Compound	Symmetry	Case	Theory	Remark	Isotropic ¹⁷O hyperfine coupling a [MHz]	Axial ¹⁷O hyperfine coupling b (A∥ = a + 2b) [MHz]	Quadrupole coupling eQVzz/h of ¹⁷O [MHz]	Net spin on the atom (in its Voronoi cell) [electrons]
α-quartz SiO2	P3221	C on Si's site, charge -1, spin 1/2, about C1 symmetry, nucleus: O with 2 Si at 1.60 to 1.61 Å, 3.78 Å from the atom with the most spin	PBEsol on HSE06 geometries	this charge is never the stable one	-11.4	-0.68	-5.53	0.005